{"compound": "K2AcLaS4", "space_group": "P2/m", "system": "Ba_La, 1 in 4", "method": "DFT-HSE06", "calculated largest energy gap near the Fermi level [eV]": 3.433, "calculated gap between the highest occupied and lowest unoccupied levels [eV]": 0.102, "maximum local spin moment [μ_B]": 0.176}
{"compound": "hafnon (HfSiO4)", "method": "BLYP", "calculated largest energy gap near the Fermi level [eV]": 5.310, "calculated gap between the highest occupied and lowest unoccupied levels [eV]": 5.310, "experimental value": "HfSiO4 (amorphous): band gap 6.0 eV"}
{"compound": "Li2CaHfF8", "space_group": "I-4", "system": "Hf_i×, 24-atom cell", "method": "DFT-HSE06", "calculated largest energy gap near the Fermi level [eV]": 4.612, "calculated gap between the highest occupied and lowest unoccupied levels [eV]": 1.763, "total spin magnetic moment of the cell [μ_B]": 2, "maximum local spin moment [μ_B]": 0.273}
{"compound": "Al4NP3", "space_group": "Cm", "method": "TASK", "calculated largest energy gap near the Fermi level [eV]": 1.452, "calculated gap between the highest occupied and lowest unoccupied levels [eV]": 1.452}
{"compound": "BaHfAs2O8", "space_group": "P-3", "system": "Bi_As, 16.7% Bi", "method": "DFT-PBEsol", "remark": "doubtful", "calculated largest energy gap near the Fermi level [eV]": 2.095}
{"compound": "ordered Mg0.25Cd0.75Se0.5Te0.5", "space_group": "P3m1", "system": "Cl_Se (site 1 of 4), 1 in 12", "method": "DFT-PBEsol", "calculated largest energy gap near the Fermi level [eV]": 0.218, "calculated gap between the highest occupied and lowest unoccupied levels [eV]": 0.000}
{"compound": "RaI4", "space_group": "P-1", "system": "Br_I (site 2 of 4), 1 in 24", "method": "DFT-HSE06", "calculated largest energy gap near the Fermi level [eV]": 2.369, "calculated gap between the highest occupied and lowest unoccupied levels [eV]": 2.369}
{"compound": "CaLa2ZrO6", "space_group": "R3", "system": "Hf_La (site 2 of 2), 1 in 6", "method": "AM05", "calculated largest energy gap near the Fermi level [eV]": 3.677, "calculated gap between the highest occupied and lowest unoccupied levels [eV]": 0.265}
{"compound": "InSiTe3", "space_group": "P-31m", "system": "Fe_In, 1 in 6", "method": "B1WC", "remark": "doubtful: the run may have ended in a false, metastable or unconverged electronic or spin state", "calculated largest energy gap near the Fermi level [eV]": 0.823, "calculated gap between the highest occupied and lowest unoccupied levels [eV]": 0.823, "total spin magnetic moment of the cell [μ_B]": 1, "maximum local spin moment [μ_B]": 2.294}
{"compound": "Mg2Cd4SeTe5", "space_group": "Pmm2", "system": "Au_Mg (site 2 of 2), 1 in 4", "method": "DFT-HSE06", "calculated largest energy gap near the Fermi level [eV]": 1.350, "calculated gap between the highest occupied and lowest unoccupied levels [eV]": 0.000}
{"compound": "BaRuO4", "space_group": "P21/c", "system": "F_O (site 4 of 4), 1 in 16", "method": "DFT-PBEsol", "calculated largest energy gap near the Fermi level [eV]": 0.252, "calculated gap between the highest occupied and lowest unoccupied levels [eV]": 0.252}
{"compound": "BeCu2SiTe4", "space_group": "I-42m", "system": "Cd_Cu, 25% Cd", "method": "DFT-HSE06", "calculated largest energy gap near the Fermi level [eV]": 0.376, "calculated gap between the highest occupied and lowest unoccupied levels [eV]": 0.000}